## CoSi2 [Fm-3m], free-standing 0.71 nm thick (100) film, 5 atomic layers, both faces Si-terminated, with 7.1 H atoms/nm² adsorbed in an ordered layer on the top face, 300 K, current along [011]
RPBE on rescaled r²SCAN geometries results
remark: not checked against measurements
ballistic conductance per unit width for a Fermi level shift of -0.2 eV: 7.06 G₀/nm
ballistic conductance per unit width for a Fermi level shift of -0.1 eV: 6.72 G₀/nm
ballistic conductance per unit width for a Fermi level shift of +0.1 eV: 7.37 G₀/nm
ballistic conductance per unit width for a Fermi level shift of +0.2 eV: 8.12 G₀/nm

## zinc-blende GaAs [F-43m], B on Ga's site next to O on As's site, in its lowest form at each charge
DD-r²SCAN results
(1+/1-) level relative to the valence band maximum: 0.63 eV
d(E_T − E_V)/dp, +1/-1 level: -60 meV/GPa
linear pressure coefficient of E_CBM − ε(+1/-1): 174 meV/GPa

## gas-phase reaction CoH(CO)4 → CoH(CO)3 + CO
a collision-limit estimate on CCSD(T)//PBE0-D3(BJ) results
remark: not checked against measurements; a large T1 diagnostic
log10 k_∞ (s⁻¹), upper bound, 200 °C: 0.9
log10 k_∞ (s⁻¹), upper bound, 300 °C: 4.0
log10 k_∞ (s⁻¹), upper bound, 400 °C: 6.1

## niobium phosphide (NbP) [No. 109], freestanding 0.66 nm (112) film, 6 atomic layers thick, different top and bottom surfaces, topmost layer Nb, current flow along [1-10] at 300 K, from projections on atom-centered spheres
DFT (r2SCAN) results
remark: magnetic here, unlike the bulk, perhaps spuriously; functionals differ widely on its moments
layer-resolved ballistic conductance fraction (layer 1 from the top, Nb plane): 41.9 %
layer-resolved ballistic conductance fraction (layer 2 from the top, P plane): 4.4 %
layer-resolved ballistic conductance fraction (layer 3 from the top, Nb plane): 18.4 %
layer-resolved ballistic conductance fraction (layer 4 from the top, P plane): 1.3 %
layer-resolved ballistic conductance fraction (layer 5 from the top, Nb plane): 31.7 %
layer-resolved ballistic conductance fraction (layer 6 from the top, P plane): 2.2 %

## TiCp adsorbed on Si-terminated C54-TiSi2(111)
rev-vdW-DF2 results
remark: this method missed its lab check
ΔE_f (vs. Ti(s), CH4(g), H2(g)): 3.11 eV

## reaction SnH3Cl(g) + e⁻ → SnH3⁺(g) + Cl⁻(g) + e⁻
PBE0-D3(BJ)//ωB97X-D3(BJ) results
remark: not checked against measurements
0 K thermochemical limit for the reaction: 8.03 eV

## Cl_O defect in a-In-Zn-O (In/Zn = 5/1), O site, d(In–O) = 2.04, 2.11, 2.15 Å in the defect-free cell, E_F = E_CBM, chemical potentials from ½Cl2 and ½O2
HSE06 (relaxed in HSE06) results
remark: a learned potential made the glass; not checked against measurements; one site in one model
defect formation energy E^f[X^q] for q = +1: 0.81 eV

## amorphous SiO2 surface bearing 4.1 OH groups per nm², reaction O-H* + InCp → O-In* + CpH (InCp = (cyclopentadienyl)indium) at a full inhibitor layer of (dimethylamino)trimethylsilane (bound by SiMe3(NMe2) + H* → SiC3H9* + C2H7N; 2.8 per nm²), less one molecule per cell,, surface cell area 1.45 nm², p = 10 Pa
transition-state theory on ωB97M-V//r²SCAN+rVV10 results
remark: not checked against measurements; one patch of a glass that a learned potential made; the slab has a lower form; with estimated vibrations
log10(net TOF / s⁻¹) at 150 °C, without competing reactions: -4.3
log10(net TOF / s⁻¹) at 250 °C, without competing reactions: -3.4
log10(net TOF / s⁻¹) at 350 °C, without competing reactions: -2.7

## Si at the coincidence interface of Mo(110) with Si-terminated 3C-SiC(111), Mo-site substitutional solute 3.1 Å off the interface plane, 1 solute per 0.84 nm², 6:5 surface-cell ratio, 19.5° in-plane rotation, SiC under 2.3% and 0.2% strain
DFT (r2SCAN) results
remark: not checked against measurements; an idealized interface, with no sites tried inside the SiC
dopant or impurity segregation energy, bulk Mo substitutional site as zero (negative if trapped): -0.10 eV

## gas-phase dissociative ionization e⁻ + GaCl2(OPh) → GaCl2 + OPh⁺ + 2 e⁻
ωB97M-V//ωB97X-D3(BJ) results
remark: not checked against measurements
0 K thermochemical limit for the reaction: 11.43 eV

## product complex for the gas-phase ligand-exchange reaction Ga(C2H5)3 + BH3 → GaH(C2H5)2 + BH2CH2CH3, singlet spin state
ωB97X-D3(BJ) results
B-C bond distance (bond that forms during the reaction): 1.60 Å
Mayer bond index of the B-C bond that the reaction creates: 1.11

## gas-phase reaction HfCp2Cl2 + HOSiH2OSiH2OH → Hf(OSiH2OSiH2OH)Cp2Cl + HCl, second reactant: a molecular model of a pair of neighbouring silanols; surface modeled: silica
PBE0-D3(BJ)//ωB97X-D3(BJ) results
remark: not checked against measurements
enthalpy of reaction at 298 K: -9.9 kJ/mol

## Cl on O's site in amorphous In-Ga-Zn oxide (In:Ga:Zn = 3:1:1), at an O site originally bonded to Ga at 1.83 Å, In at 2.07 Å, In at 2.20 Å
DFT (r2SCAN) results
remark: a learned potential made the glass; not checked against measurements; one site in one model; in a larger cell the conduction band may take its electrons; includes a lasting rearrangement of the glass
(1+/1-) level's depth below the conduction band minimum: -1.07 eV

## product complex for the gas-phase ligand-exchange reaction SiBr4 + AlH(CH3)2 → SiHBr3 + Al(CH3)2Br, singlet spin state
PW6B95-D3(BJ)//ωB97X-D3(BJ) results
remark: not checked against measurements
H(298 K) − ΣH(free reactants, 298 K): -122.3 kJ/mol

## one Ar atom on free-standing graphene with a 21.8° tilt boundary of pentagons and heptagons
rev-vdW-DF2 on r²SCAN+rVV10 geometries results
remark: r2SCAN+rVV10 missed its lab check on the few such cases measured
energy of the physisorbed state relative to the separated adsorbate and surface: -0.097 eV

## β-silicon nitride [No. 176], vacancy–C defect pair (VN–CSi), charge 0, spin 1/2, on the N site with 3 Si at a mean 1.73 Å, about Cs symmetry, nucleus: Si with 4 N at 1.72 to 1.78 Å, 2.83 Å from the atom with the most spin, mean of 2 alike
DD-PBE0 on HSE06 geometries results
remark: the isotropic part lacks core polarization
isotropic hyperfine constant a(²⁹Si): -21.9 MHz
silicon-29 dipolar hyperfine coupling constant (A∥ − A_iso)/2: -1.65 MHz

## amorphous InGaZnO4 quenched at 3 K/ps, O atom (bonded to 2 In and 1 Ga; 3.35 Å from the defect) at interstitial H (charge +1; as a hydroxyl; nearest metals Ga at 2.3 Å, Zn at 2.4 Å, Zn at 2.5 Å, Ga at 2.6 Å and Zn at 3.2 Å)
HSE06 on r²SCAN geometries results
remark: such values missed their lab check; a learned potential made the glass
nuclear quadrupole coupling constant C_Q of ¹⁷O: 5.93 MHz

## single tungsten atom substituted into the tantalum lattice 4.6 Å beneath the (110) face
RPBE on rescaled rev-vdW-DF2 geometries results
remark: the same calculation in rev-vdW-DF2 missed its lab check on pure metals
substitutional energy of W at the Ta site (μ_W and μ_Ta from the pure solids): -0.19 eV

## amorphous phase of In-Ga-Zn-O with 2:1:3 cation stoichiometry, Ga atom (neighbours O at 1.83, 1.88 and 1.88 Å; H at 1.58 Å; nearest metal Zn at 2.89 Å; 1.58 Å from the defect) at an O vacancy holding one H (charge +1; as H on metal; the missing O was bonded to 1 In, 2 Ga and 1 Zn; nearest metals Ga at 1.8 Å, Zn at 2.0 Å, Ga at 2.3 Å, In at 2.6 Å and In at 3.3 Å)
LAK on r²SCAN geometries results
remark: such values missed their lab check; a learned potential made the glass
⁷¹Ga quadrupolar coupling constant C_Q: -13.8 MHz
η (EFG): 0.57

## encounter complex of RhCl(CO)2 and CH4 en route to the oxidative-addition product RhH(CH3)Cl(CO)2 in the gas phase, singlet spin state
ωB97M-V//ωB97X-D3(BJ) results
remark: not checked against measurements
H(298 K) − ΣH(free reactants, 298 K): -41.1 kJ/mol

## reaction of Pt(CH2CHCH2)2 with HCl to form Pt(CH2CHCH2)Cl and CH3CHCH2 in the gas phase
PBE0-D3(BJ)//ωB97X-D3(BJ) results
remark: the same calculation in ωB97M-V missed its lab check on transition metals' reaction enthalpies
enthalpy of reaction at 298 K: -18.1 kJ/mol

## iodine-passivated Si(100)-2×1 surface with one iodine atom on each dimer atom, etch step (*Si)2(*SiI)SiI + I2(g) → (*Si)(*SiI)SiI2 + *SiI (I2 breaking the Si-Si back bond), periodic slab with a lateral area of 1.18 nm²
transition-state theory on rev-vdW-DF2//r²SCAN+rVV10 results
remark: r2SCAN+rVV10 missed its lab check on barriers; a higher saddle may lie on the way; a lower path may exist; includes the strain of a crowded layer
log base 10 of the number of barrier crossings per second per open site from the gas at 25 °C and 1 Torr: -36.0
log base 10 of the number of barrier crossings per second per open site from the gas at 250 °C and 1 Torr: -20.0
log base 10 of the number of barrier crossings per second per open site from the gas at 600 °C and 1 Torr: -11.4
log10 of the rate constant in s⁻¹ for reaction from the adsorbed state at 25 °C: -30.5
log10 of the rate constant in s⁻¹ for reaction from the adsorbed state at 250 °C: -12.4
log10 of the rate constant in s⁻¹ for reaction from the adsorbed state at 600 °C: -2.8

## gas-phase ligand exchange Al(CH3CH(CH3)O)(CH3)2 + Zn(C2H5)2 → Al(C2H5)(CH3)2 + Zn(CH3CH(CH3)O)(C2H5)
r²SCAN-D4//ωB97X-D3(BJ) results
remark: not checked against measurements
enthalpy of reaction at 298 K: 74.6 kJ/mol

## amorphous Ni55W45 with one added Ru atom, relaxed from the largest voids, site-averaged
DFT (r2SCAN) results
remark: a learned potential made the glass
Bader charge of Ru at its equilibrium site: -0.47 e
atoms-in-molecules (AIM) volume of Ru at its stable site: 15.6 Å^3
magnetic moment of Ru at its equilibrium site: 0.0 μB
relaxed NN distance around Ru: 2.49 Å